DFT results

According to r2SCAN+rVV10, HfO2:Te (Pca2₁, Te on 6.25% of cation sites) (zero stress, one Hf30Te2O64 SQS supercell, coherent switching path through the t-phase) (remark: this method missed its lab check; the tetragonal structure is distorted; real films switch at far lower fields) has an intrinsic coercive field from the path's steepest slope (forward) of 25.1 MV/cm and an intrinsic coercive field from the path's steepest slope (backward) of 23.8 MV/cm.

At the B2GP-PLYP-D3(BJ)//ωB97X-D3(BJ) level, the gas-phase ion-pair formation e⁻ + TaMeCl2 → TaCl2⁺ + CH3⁻ + e⁻ (remark: not checked against measurements; a ground state's spin is unsure) shows a thermochemical threshold energy at 0 K of 10.77 eV.